Simulation summary

According to the study of a defect (r²SCAN+rVV10, against HSE06's band edges), As(F) in fluoranil [P2₁/c] has a formation energy of the defect with the Fermi level at mid-gap, under growth conditions that favour it of 2.79 eV. According to the study of a defect (r²SCAN, against HSE06's band edges), Bi(Pb) in Cu₂PbO₂ [C2/c] has a formation energy of the defect with the Fermi level at mid-gap, under growth conditions that favour it of 0.32 eV. At the the study of a defect (r²SCAN, against HSE06's band edges) level, Ti(Mo) in Mo₂Ba₃O₉ [R3̄c] shows a formation energy of the defect with the Fermi level at mid-gap, under growth conditions that favour it of 1.55 eV. According to the study of a defect (r²SCAN+rVV10, against HSE06's band edges), interstitial Cu in Zn4Te3Se [P-43m] has a formation energy of the defect with the Fermi level at mid-gap, under growth conditions that favour it of 1.38 eV and an interstitial formation energy at mid-gap (elemental reference) of 1.38 eV. At the the study of a defect (r²SCAN, against HSE06's band edges, with one trapped carrier's self-interaction removed) level, N(O) in Al₅Bi₃O₁₂ [Ia3̄d] shows a formation energy of the defect with the Fermi level at mid-gap, under growth conditions that favour it of 2.64 eV. At the the study of a defect (r²SCAN, against HSE06's band edges, with one trapped carrier's self-interaction removed) level, Na on Y's site in CaY2O4 [Fd-3m] shows a formation energy of the defect with the Fermi level at mid-gap, under growth conditions that favour it of 0.23 eV. According to the study of a defect (r²SCAN, against HSE06's band edges), Fe(Sc) in Hf₃Sc₄O₁₂ [P1̄] has a formation energy of the defect with the Fermi level at mid-gap, under growth conditions that favour it of 0.65 eV. According to the study of a defect (r²SCAN, against HSE06's band edges), interstitial H in alpha-NbO2 [I41/a] has a formation energy of the defect with the Fermi level at mid-gap, under growth conditions that favour it of 1.49 eV. According to the study of a defect (r²SCAN, against HSE06's band edges), Ga(Zr) in ZrPbS₃ [Pnma] has a formation energy of the defect with the Fermi level at mid-gap, under growth conditions that favour it of 0.98 eV. According to the study of a defect (r²SCAN, against HSE06's band edges), Ca(Bi) in alpha-bismuth trioxide has a formation energy of the defect with the Fermi level at mid-gap, under growth conditions that favour it of 0.23 eV. According to the study of a defect (r²SCAN, against HSE06's band edges), interstitial Ni in Cd2Ge2AsP3 [C2] has a formation energy of the defect with the Fermi level at mid-gap, under growth conditions that favour it of 1.71 eV and an interstitial formation energy at mid-gap (elemental reference) of 0.97 eV. According to the study of a defect (r²SCAN+rVV10, against HSE06's band edges), Si on As's site in CuAu-I ordered InGaAs2 [P-4m2] has a formation energy of the defect with the Fermi level at mid-gap, under growth conditions that favour it of 0.77 eV. At the the study of a defect (r²SCAN, against HSE06's band edges) level, Hᵢ in orthorhombic dicesium molybdate shows a formation energy of the defect with the Fermi level at mid-gap, under growth conditions that favour it of 0.63 eV. According to the study of a defect (r²SCAN, against HSE06's band edges), interstitial H in Zr3N4 [Pnma] has a formation energy of the defect with the Fermi level at mid-gap, under growth conditions that favour it of 0.68 eV. According to the study of a defect (r²SCAN, against HSE06's band edges), Zn(Al) in Al₄C₂SeS [I4̄] has a formation energy of the defect with the Fermi level at mid-gap, under growth conditions that favour it of 2.05 eV. According to the study of a defect (r²SCAN, against HSE06's band edges), Nᵢ in Mo₂Zn₃O₉ [P2₁/m] has a formation energy of the defect with the Fermi level at mid-gap, under growth conditions that favour it of 4.23 eV and an interstitial formation energy at mid-gap (elemental reference) of 3.20 eV. According to the study of a defect (r²SCAN+rVV10, against HSE06's band edges), C(As) in ordered InSb₀.₅As₀.₅ [P4̄m2] has a formation energy of the defect with the Fermi level at mid-gap, under growth conditions that favour it of 2.83 eV. At the the study of a defect (r²SCAN+rVV10, against HSE06's band edges) level, Ge(As) in ordered InAs₀.₇₅P₀.₂₅ [Pmm2] shows a formation energy of the defect with the Fermi level at mid-gap, under growth conditions that favour it of 0.70 eV. According to the study of a defect (r²SCAN, against HSE06's band edges), Ti on Cu's site in Cu2GeTeS2 [Imm2] has a formation energy of the defect with the Fermi level at mid-gap, under growth conditions that favour it of 2.19 eV. According to the study of a defect (r²SCAN, against HSE06's band edges), Niᵢ in zinc molybdate [P1̄] has a formation energy of the defect with the Fermi level at mid-gap, under growth conditions that favour it of 0.58 eV and an interstitial formation energy at mid-gap (elemental reference) of 0.32 eV. At the the study of a defect (r²SCAN, against HSE06's band edges) level, Cuᵢ in barium tetratitanate [Pmmn] shows a formation energy of the defect with the Fermi level at mid-gap, under growth conditions that favour it of 0.35 eV and a formation energy of interstitial Cu at mid-gap, referenced to elemental Cu of 0.35 eV. According to the study of a defect (r²SCAN, against HSE06's band edges), Pt on Al's site in Al2CS [I-42d] has a formation energy of the defect with the Fermi level at mid-gap, under growth conditions that favour it of 3.83 eV. At the the study of a defect (r²SCAN, against HSE06's band edges) level, Hᵢ in Ga₅Bi₃O₁₂ [Ia3̄d] shows a formation energy of the defect with the Fermi level at mid-gap, under growth conditions that favour it of 0.85 eV. At the the study of a defect (r²SCAN, against HSE06's band edges) level, Asᵢ in low-pressure magnesium boron nitride shows a formation energy of the defect with the Fermi level at mid-gap, under growth conditions that favour it of 4.77 eV and an interstitial formation energy at mid-gap (elemental reference) of 3.89 eV.